Computed values

transition-state theory on optB88-vdW//r²SCAN+rVV10 run on amorphous Si3N4 with surface densities of 4.3 NH2 and 4.3 NH per nm², reaction N-H* + HfI4 → N-HfI3* + HI at a full inhibitor layer of acetylacetone (enol) (bound by Hacac + NH2* → C5H7O2* + NH3; 3.4 per nm²), less one molecule per cell,, 1.16 nm² cell, gas at 10 Pa (remark: not checked against measurements; from a constrained structure, not a true saddle; its edge-sharing tetrahedra may be unusually reactive; one patch of a glass that a learned potential made; the slab has a lower form; with estimated vibrations) finished: log10 of the net rate per site in s⁻¹, ignoring competing reactions (150 °C) = -25.7, log10 of the net rate per site in s⁻¹, ignoring competing reactions (250 °C) = -18.6, log10 of the net rate per site in s⁻¹, ignoring competing reactions (350 °C) = -14.9
transition-state theory on r²SCAN+rVV10 run on model SiOCH: methylated a-SiO2, 2.8 Si-CH3 nm⁻², 1.4 OH nm⁻², reaction OH* + EtOH → OEt* + H2O (EtOH = ethanol), 1.45 nm² cell, gas at 10 Pa (remark: this method missed its lab check on sticking probabilities; one patch of a glass that a learned potential made; the slab may have a lower form; with estimated vibrations) finished: log10 of the net rate per site in s⁻¹, ignoring competing reactions (150 °C) = -6.2, log10 of the net rate per site in s⁻¹, ignoring competing reactions (250 °C) = -5.2, log10 of the net rate per site in s⁻¹, ignoring competing reactions (350 °C) = -4.4, log10 of the net rate per site in s⁻¹, ignoring competing reactions (450 °C) = -3.8
transition-state theory on optB88-vdW//r²SCAN+rVV10 run on clean W(110) surface, reaction Hf(NMe2)4 → Hf(NMe2)3* + NMe2* (Hf(NMe2)4 = tetrakis(dimethylamido)hafnium) at a full inhibitor layer of 1,3-diisopropylimidazol-2-ylidene (bound by IiPr → C9H15N2* + ½ H2; 1.3 per nm²), 1.48 nm² cell, gas at 10 Pa (remark: not checked against measurements; from a constrained structure, not a true saddle; the product can fall back, so it assumes a further step that takes 1 s; the top may be a constrained point on the way into the layer; with estimated vibrations) finished: log10 of the net rate per site in s⁻¹, ignoring competing reactions (150 °C) = -7.0, log10 of the net rate per site in s⁻¹, ignoring competing reactions (250 °C) = -9.4, log10 of the net rate per site in s⁻¹, ignoring competing reactions (350 °C) = -11.0
transition-state theory on r²SCAN+rVV10 run on hydroxylated m-ZrO2(-111) with 4.5 bridging OH/nm², reaction [C4H8O]H* + Ru(EtCp)2 → [C4H8O]Ru(EtCp)* + EtCpH (Ru(EtCp)2 = bis(ethylcyclopentadienyl)ruthenium) at a full inhibitor layer of butanal (bound by butanal + H* → C4H9O*; 3.0 per nm²), 1.33 nm² cell, gas at 10 Pa (remark: not checked against measurements; from a constrained structure, not a true saddle; the separated products may be too high; with estimated vibrations) finished: log10 of the net rate per site in s⁻¹, ignoring competing reactions (150 °C) = -17.9, log10 of the net rate per site in s⁻¹, ignoring competing reactions (250 °C) = -14.8, log10 of the net rate per site in s⁻¹, ignoring competing reactions (350 °C) = -12.7
transition-state theory on r²SCAN+rVV10 run on clean Ru(0001) surface, reaction AlMe3 → C3H8Al* + H* (by C-H scission; AlMe3 = trimethylaluminium), 1.01 nm² cell, gas at 10 Pa (remark: this method missed its lab check on sticking probabilities; a lower path may exist; other bonds change too; with estimated vibrations) finished: log10 of the net rate per site in s⁻¹, ignoring competing reactions (150 °C) = 4.5, log10 of the net rate per site in s⁻¹, ignoring competing reactions (250 °C) = 4.4, log10 of the net rate per site in s⁻¹, ignoring competing reactions (350 °C) = 4.4, log10 of the net rate per site in s⁻¹, ignoring competing reactions (450 °C) = 4.4
transition-state theory on r²SCAN+rVV10 run on Si(100)-(2×1) with two H per dimer, one on each dimer atom, reaction Mo(cht)(CO)3 → Mo(cht)(CO)2* + CO (Mo(cht)(CO)3 = tricarbonyl(cycloheptatriene)molybdenum), 1.18 nm² cell, gas at 10 Pa (remark: this method missed its lab check on sticking probabilities; with estimated vibrations) finished: log10 of the net rate per site in s⁻¹, ignoring competing reactions (150 °C) = -13.9, log10 of the net rate per site in s⁻¹, ignoring competing reactions (250 °C) = -11.4, log10 of the net rate per site in s⁻¹, ignoring competing reactions (350 °C) = -9.7, log10 of the net rate per site in s⁻¹, ignoring competing reactions (450 °C) = -8.4
transition-state theory on ωB97M-V//r²SCAN+rVV10 run on OH-terminated amorphous Al2O3 (7.2 OH nm⁻²), reaction HfCp(OMe)3 → Hf(C5H5)(OMe)2* + OMe* (HfCp(OMe)3 = (cyclopentadienyl)trimethoxohafnium), 1.11 nm² cell, gas at 10 Pa (remark: r2SCAN+rVV10 missed its lab check on sticking probabilities; a lower path may exist; crowded by its periodic images; one patch of a glass that a learned potential made; the product can fall back, so it assumes a further step that takes 1 s; the slab has a lower form; with estimated vibrations) finished: log10 of the net rate per site in s⁻¹, ignoring competing reactions (150 °C) = -1.3, log10 of the net rate per site in s⁻¹, ignoring competing reactions (250 °C) = -1.2, log10 of the net rate per site in s⁻¹, ignoring competing reactions (350 °C) = -3.5, log10 of the net rate per site in s⁻¹, ignoring competing reactions (450 °C) = -5.6
transition-state theory on optB88-vdW//r²SCAN+rVV10 run on amorphous MoO3 with 4.1 OH/nm² (model of the native oxide on Mo), reaction O-H* + HfCpCl3 → O-HfCl3* + CpH (HfCpCl3 = trichloro(cyclopentadienyl)hafnium), 1.46 nm² cell, gas at 10 Pa (remark: r2SCAN+rVV10 missed its lab check on sticking probabilities; one patch of a glass that a learned potential made; with estimated vibrations) finished: log10 of the net rate per site in s⁻¹, ignoring competing reactions (150 °C) = -5.0, log10 of the net rate per site in s⁻¹, ignoring competing reactions (250 °C) = -4.4, log10 of the net rate per site in s⁻¹, ignoring competing reactions (350 °C) = -4.0, log10 of the net rate per site in s⁻¹, ignoring competing reactions (450 °C) = -3.7
transition-state theory on r²SCAN+rVV10 run on bare Mo(110), reaction Ru(tmm)(CO)3 → C7H5O3Ru* + H* (by C-H scission; Ru(tmm)(CO)3 = tricarbonyl(trimethylenemethane)ruthenium) at a full inhibitor layer of ethanol (bound by EtOH → C2H5O* + ½ H2; 5.9 per nm²), 1.54 nm² cell, gas at 10 Pa (remark: not checked against measurements; an unconfirmed saddle; assumes that the H is carried off; the inhibitors move aside, over an unknown barrier; with estimated vibrations) finished: log10 of the net rate per site in s⁻¹, ignoring competing reactions (150 °C) = -0.3, log10 of the net rate per site in s⁻¹, ignoring competing reactions (250 °C) = -0.9, log10 of the net rate per site in s⁻¹, ignoring competing reactions (350 °C) = -1.2
transition-state theory on r²SCAN+rVV10 run on clean Cu(111) surface, reaction Zr(NMe2)4 → Zr(NMe2)3* + NMe2* (Zr(NMe2)4 = tetrakis(dimethylamido)zirconium) at a full inhibitor layer of acetylacetone (enol) (bound by Hacac → C5H7O2* + ½ H2; 2.7 per nm²), 1.48 nm² cell, gas at 10 Pa (remark: not checked against measurements; a higher saddle may lie on the way; a product has no bond to the surface, and might desorb; from a constrained structure, not a true saddle; includes a rearrangement of the surface; the inhibitors move aside, over an unknown barrier; with estimated vibrations) finished: log10 of the net rate per site in s⁻¹, ignoring competing reactions (150 °C) = -10.9, log10 of the net rate per site in s⁻¹, ignoring competing reactions (250 °C) = -9.9, log10 of the net rate per site in s⁻¹, ignoring competing reactions (350 °C) = -9.3
transition-state theory on r²SCAN+rVV10 run on bare TiN(100), reaction RuO4 → RuO3* + O* at a full inhibitor layer of N,N-dimethylaniline (bound by PhNMe2 → C8H10N* + ½ H2; 2.2 per nm²), 1.78 nm² cell, gas at 10 Pa (remark: not checked against measurements; an unconfirmed saddle; its electronic state is in doubt; with estimated vibrations) finished: log10 of the net rate per site in s⁻¹, ignoring competing reactions (150 °C) = 4.3, log10 of the net rate per site in s⁻¹, ignoring competing reactions (250 °C) = 4.3, log10 of the net rate per site in s⁻¹, ignoring competing reactions (350 °C) = 4.2
transition-state theory on HSE06-D3(BJ)//r²SCAN+rVV10 run on OH-terminated amorphous TiO2 (4.1 OH nm⁻²), reaction O-H* + Ru(tmm)(CO)3 → O-Ru(CO)3(tmm·H)* (Ru(tmm)(CO)3 = tricarbonyl(trimethylenemethane)ruthenium) at a full inhibitor layer of pyridine (bound by pyridine + H* → C5H6N*; 1.4 per nm²), 1.46 nm² cell, gas at 10 Pa (remark: not checked against measurements; a higher saddle may lie on the way; an unconfirmed saddle; one patch of a glass that a learned potential made; the product can fall back, so it assumes a further step that takes 1 s; the reference layer relaxed to a lower form; with estimated vibrations) finished: log10 of the net rate per site in s⁻¹, ignoring competing reactions (150 °C) = -10.1, log10 of the net rate per site in s⁻¹, ignoring competing reactions (250 °C) = -10.9, log10 of the net rate per site in s⁻¹, ignoring competing reactions (350 °C) = -11.4
transition-state theory on optB88-vdW//r²SCAN+rVV10 run on OH-terminated amorphous HfO2 (6.7 OH nm⁻²), reaction [C4H10O3P]H* + HfCp(NMe2)3 → [C4H10O3P]Hf(C5H5)(NMe2)2* + HNMe2 (HfCp(NMe2)3 = (cyclopentadienyl)tris(dimethylamido)hafnium) at a full inhibitor layer of butylphosphonic acid (bound by BuPO3H2 + OH* → PC4H10O3* + H2O; 3.3 per nm²), 1.19 nm² cell, gas at 10 Pa (remark: not checked against measurements; from a constrained structure, not a true saddle; one patch of a glass that a learned potential made; the top may be a constrained point on the way into the layer; with estimated vibrations) finished: log10 of the net rate per site in s⁻¹, ignoring competing reactions (150 °C) = 3.1, log10 of the net rate per site in s⁻¹, ignoring competing reactions (250 °C) = 1.2, log10 of the net rate per site in s⁻¹, ignoring competing reactions (350 °C) = -0.2